1. WRh3(001) (Pmmn), 9.5 Å thick film: r2SCAN+D3(BJ)+SOC WF 5.0 eV
2. WRu3Al2, (110) film, about 8 Å thick ({110} on the underlying cubic axes), with Ga for the outermost Al: GGA-PBEsol WF 4.9 eV
3. Ba5AgZn4(110) (P4/mmm), 8.5 Å thick film: HSE WF 2.5 eV
4. Fe5Co3Pd2(101) (P4/mmm), 10.8 Å thick film: r²SCAN WF 4.1 eV
5. westerveldite (FeAs), (001) slab, 11.8 Å thick film: HSE (remark: not the ground state; doubtful) WF 5.0 eV
6. Ta7Mo, (100)-oriented film, roughly 9 Å in thickness, a {110} face of the cubic parent, outermost molybdenum substituted with tungsten: r²SCAN WF 4.9 eV
7. NiSi(100) (Pmmn), 7.4 Å thick film: GGA-PBEsol WF 4.9 eV [measured: NiSi (Pnma): work function 4.7 eV]
8. CuZn3Ga (Cmcm), (010) surface, 11.5 Å film: HISS WF 4.0 eV
9. CoSn2(101) (I4/mcm), 6.1 Å thick film: GGA-PBEsol WF 4.3 eV
10. ScSb(11-20) (P6_3/mmc), 10.2 Å thick film: r2SCAN+SOC WF 4.3 eV
11. W2MoCrN4 (P-6m2), (11-20) surface, 7.0 Å film: MS-B86bl WF 4.2 eV
12. Ta3Nb4Mn(110) (P4/mmm), 4.5 Å thick film: GGA-PBEsol WF 4.5 eV
13. Sc3PdO (Cmcm), (110) surface, 12.7 Å film: HSE WF 3.4 eV
14. LaSnSe(100) (P4/nmm), 16.7 Å thick film: DFT-LDA WF 3.9 eV
15. C14 ZrV2(10-10), 4.5 Å thick film: r²SCAN WF 3.5 eV
16. Zn2In3(101) (P4/mbm), 12.6 Å thick film: r²SCAN WF 4.1 eV
17. Mg3IrCu2 (P-3m1), (10-10) surface, 3.8 Å film: rev-vdW-DF2 WF 3.2 eV
18. CaMg3Zn(001) (P2_1/m), 7.8 Å thick film: vdW-DF-cx WF 2.3 eV
19. Y2PTe(11-20) (R-3m), 8.1 Å thick film: GAM WF 3.3 eV
20. CrRu2Zn(110) (P4/mmm), 8.1 Å thick film: r²SCAN WF 4.8 eV
21. CaRhAsF(100) (P4/nmm), 10.0 Å thick film: GGA-PBEsol WF 3.8 eV
22. WSeTe (C2/m), 2D form, 4 monolayers: r2SCAN+D3(BJ) WF 4.7 eV
23. Y4Sc3(101) (I4/mmm), 3.4 Å thick film: HSE WF 3.0 eV
24. YIrGa(001) (Pnma), 3.8 Å thick film: HSE WF 2.7 eV